{"formula": "PtPb", "sg": "P63/mmc", "xc": "PBE", "unit-cell parameter a [Å]": 4.387, "cell length c [Å]": 5.548, "calculated density [g/cm³]": 14.45, "average nearest-neighbor distance [Å]": 2.831, "shortest interatomic distance [Å]": 2.774, "measured": "a = 4.258, c = 5.467 Å (anti-NiAs type, 298 K)"}